Simulation summary

| Crystal | Symmetry | Case | Functional | Computed band gap energy at the crystal face [eV] |
|---|---|---|---|---|
| (0 0 1) Mg3Nb2O8 surface | Cmce | outermost layer half a plane of Mg2O2, subsurface O, Nb, MgO4, Nb, O and Mg2O2 | r²SCAN | 4.46 |
| (1 1 4) GdBi2O4Cl surface | P4/mmm | outermost layer BiO2, subsurface GdCl | r²SCAN | 1.38 |
| (1 0 0) ZnBeTe2 surface | Pmn2_1 | outermost layer ZnBeTe2, subsurface ZnBeTe2 | r2SCAN+rVV10 | 2.07 |
| (0 1 0) β′-molybdenum trioxide surface | P2_1/c | outermost layer 2 O, subsurface Mo2O3 | r²SCAN | 1.75 |